| Formula | Space group | Theory | Volume [Å³/atom] |
|---|---|---|---|
| Y3CoZn2 | P4/mmm | GGA-PBEsol | 20.5 |